Simulation summary

| Compound | Symmetry | Method | Mean distance between the palladium site and the 12 closest atoms [Å] |
|---|---|---|---|
| monoclinic PdNi3Nb8 | C2/m | DFT-r2SCAN | 2.781 |